First-principles data

Calculations on ZnCdTe<sub>2</sub> (P3m1, no. 156) (3 + 3 superlattice) with PBE yield a hole eff. mass (directional harmonic avg.) of 0.200 m_0.